Simulation summary

We ran r2SCAN+rVV10 on neutral V(Te) in rhombohedral bismuth(III) telluride [R-3m, no. 166] (6c position, (x, y, z) = (0, 0, 0.21), tellurium-rich environment) and found that its unrelaxed formation energy E_f is 1.96 eV and its change in net magnetic moment is 0.0 Bohr magnetons. When F vacancy in Nb2OF8 [P2/c] (site 4g at 0.46 0.1 0.08) is calculated with r2SCAN+rVV10 with HSE06 band edges, the (+/0) thermodynamic transition level above the valence band edge is 4.74 eV and the (+/0) thermodynamic transition level below the conduction band edge is 1.64 eV.